GaHfP2F (space group P-6m2); r²SCAN+rVV10; formation energy: -1.13 eV atom⁻¹
Ga3Al4As7 (space group R3m), R3m configuration, 14% heteroatomic pairs; r²SCAN+rVV10 (remark: doubtful: it includes the strain energy of another functional's geometry); formation energy: -0.52 eV atom⁻¹
Pt2PdNiSi4 (space group Pm); r²SCAN (remark: doubtful: it includes the strain energy of another functional's geometry); formation energy: -0.60 eV atom⁻¹
Al3AsSb2 (space group P3m1); r²SCAN+D3(BJ)-ATM; formation energy: -0.31 eV atom⁻¹